Formula, Space group, Case, Method, Remark, Result
Ti3VCo4, P4/mmm, "Mg substituting for Ti (14-fold site), 1 in 12", r2SCAN meta-GGA, doubtful, net spin moment of the cell 17.34 μB
Cs2InF5, #123, "Vac_F^{0} (5-fold site), 32-atom cell", GGA-PBEsol, -, net spin moment of the cell 1 μB; largest spin moment on one atom 0.138 μB